Computed values

With HSE06, we obtain for an O_Sb center in wurtzite GaSb a charge-state transition level (+/-) referenced to the VBM of 0.35 eV and a charge-state transition level (+/-) under the CBM of 0.39 eV.

With r2SCAN, we obtain for the (0001) surface of Hf5CN4 (R-3m) (ending in N over Hf, N and Hf) a vacuum work function of 6.14 eV.

Calculations on Ga on Ge's site in SrAl2GeO6 (C2/c) with r2SCAN with HSE06 band edges (remark: further charges may be stable) yield a zero-phonon energy for electron capture at a centre of charge 0 of 3.57 eV, a d_FC (electron capture, initial charge state 0) of 1.40 eV, a ⟨ħω⟩ (e⁻ capture, initial q = 0) of 60 meV, a lower bound to the Huang-Rhys S factor for electron capture at a centre in charge state 0 of 23.4, a classical energy barrier to non-radiative electron capture by the defect in charge state 0 of 0.85 eV and a photoluminescence peak energy for radiative recombination of a conduction-band electron with the defect in charge state 0 of 2.17 eV.

With HSE06, we obtain for a F_Se center in Nb2Pd3Se8 (Pbam) (4h position, fractional coordinates 0.07, 0.38, 0.5) a charge-state transition level (+/0) referenced to the VBM of 0.69 eV and a charge-state transition level (+/0) under the CBM of 0.31 eV.

With r2SCAN, we obtain for a neutral Si vacancy in NdIr2Si2 (I4/mmm) (Si-rich) an unrelaxed E_form of 3.71 eV and a change in total magnetization ΔM (4f moments not counted) of 0.0 Bohr magnetons.

Calculations on a Cu_i center in o'-P2O5 (Pnma) with r2SCAN+rVV10 with HSE06 band edges (remark: further charges may be stable) yield a no. of unpaired electrons for defect charge +2 of 1, a no. of unpaired electrons for defect charge +1 of 0.00 and a no. of unpaired electrons for defect charge -1 of 0.00.

With r2SCAN with HSE06 band edges, we obtain for a S_i center in HgZnS2 (Cm) (at the chemical potential limit most favorable to the defect) (remark: further charges may be stable) an E_form (E_F at midgap) of 1.81 eV.

With r2SCAN, we obtain for Ga4AsP3(110) surface (P-43m) (Ga2P2-terminated, with Ga2AsP beneath, from the bulk band edges) a conduction band minimum below the vacuum level of 3.82 eV.

Calculations on LaPt5(0001) surface (P6/mmm) (LaPt2-terminated, with 3 Pt beneath) with r2SCAN yield a vacuum work function of 4.39 eV.

Calculations on a random alloy of Cu2Zn0.917Mg0.083SiSe4 (Pmn21) with r2SCAN yield an average first-neighbour Zn–Se interatomic distance of 2.48 angstrom and an average first-neighbour Mg–Se interatomic distance of 2.57 angstrom.

With r2SCAN, we obtain for spinel Ge3N4(111) surface (terminated by half a plane of Ge, with 4 N beneath, from the bulk band edges) a conduction band minimum below the vacuum level of 3.34 eV.

Calculations on the (F_O–V_O) defect complex in bixbyite Y2O3 with r2SCAN yield a charge-state transition level (3+/2+) referenced to the VBM of 2.00 eV, a charge-state transition level (2+/+) referenced to the VBM of 3.17 eV and a charge-state transition level (+/0) referenced to the VBM of 4.18 eV.